{"compound": "Y2TaNbO8", "space_group": "P2", "system": "1 + 1 superlattice", "method": "SCAN", "hole mass (harmonic mean over directions) [m_e]": 1.797}
{"compound": "InSbSeTe2", "system": "sheet", "method": "PBE+D3(BJ)", "lattice constant a [Å]": 4.173, "mean distance to the nearest neighbour [Å]": 2.930, "height between the outermost atoms [Å]": 6.816}
{"compound": "ZrSeTe", "system": "freestanding sheet", "method": "PBE+D3(BJ)", "work function [eV]": 4.9}
{"compound": "Fe2MnNiB4", "space_group": "Pm", "system": "1 + 1 superlattice", "method": "SevenNet-0 (machine-learned potential)", "shear modulus (Hill average) [GPa]": 76.86, "Young's modulus (Hill average) [GPa]": 207.4, "highest zone-centre vibration of the computed cell [cm⁻¹]": 721.0}